orthorhombic PtTe$_5$ (100) (Cmmm, orthorhombic), 6.2 Å film; r2SCAN+SOC; density of states within about 0.2 eV of the Fermi energy 0.580 states/eV per atom
trigonal Au$_2$CaGa$_2$Sr (P$\bar{3}$m1, trigonal); PBEsol; density of states within about 0.2 eV of the Fermi energy 0.538 states/eV per atom